* VPtS2Se2 (space group Pm), on the lattice of TaPtS2Se2: vdW-DF-cx computed band gap 0.0 eV
* Zr2Pb (space group #140): GGA-PBEsol computed band gap 0.0 eV
* PtS (space group P42/m), -2% biaxial strain in the (100) plane: CAM-B3LYP computed band gap 4.1 eV; vs lab value: unstrained PtS (P42/mmc): optical gap = 0.8 eV (298 K)
* carbon diselenide (space group #62), at 4 GPa: HSE06+D3 computed band gap 2.0 eV
* C2N2Se3 (space group #62): r2SCAN+D4 computed band gap 2.1 eV
* Bi4Te4SeS (space group P2/m): evGW@r2SCAN computed band gap 0.7 eV
* Co4NiSi5 (space group #83): PBEsol+SOC computed band gap 0.0 eV
* Ti5C4O (space group #166): HSE computed band gap 0.0 eV
* α-tungsten monoboride, +1.5% uniaxial strain along [100]: r²SCAN computed band gap 0.0 eV; vs lab value: unstrained WB (I41/amd): band gap = 0 eV (a metal, no gap)
* Ta3WAs4 (space group #6): r²SCAN computed band gap 0.0 eV
* Zn3P2O8 (space group #2), -1.5% uniaxial strain along [010]: evGW0@PBEsol computed band gap 6.2 eV
* Ag3TeSe3Br (space group #160): ωB97X computed band gap 6.0 eV
* Cu6Pd2BiSb (space group P-6m2): DFT-LDA computed band gap 0.0 eV
* calcium zirconate (space group #63): HSE06@PBE computed band gap 5.5 eV
* Mg2NiO4 (space group #65), on the lattice of Mg2PdO4: RS-DDH computed band gap 2.9 eV
* neodymium gallate (space group #62), +2% biaxial strain in the (001) plane: LAK (remark: doubtful) computed band gap 2.3 eV; vs lab value: unstrained NdGaO3 (Pnma): band gap = 3.8 eV (single crystal)
* VPt2Se5Te (space group #156): HISS computed band gap 0.0 eV
* Ba3CaPb2O9 (space group #164): r²SCAN computed band gap 0.0 eV
* Cd2Mn2SSe3 (space group #1), -1.2% uniaxial strain along [001]: HSE computed band gap 2.3 eV
* Ca2SbTaO6 (space group R-3), at 6 GPa: GW (G₀W₀@PBEsol) computed band gap 2.0 eV
* La2FeCoO6 (space group R-3): PBEsol+DMFT computed band gap 1.1 eV
* Co3Ni (space group P-6m2), at 8 GPa: vdW-DF-cx computed band gap 0.0 eV
* HfSn2S6 (space group C2/m), on the lattice of HfSn2Se6: MS1 computed band gap 1.1 eV
* Mg3ZnPb2S4Se2 (space group P1), on the lattice of Mg3ZnCd2S4Se2: r²SCAN (remark: doubtful: this method may have relaxed the cell to another structure than the given one) computed band gap 2.2 eV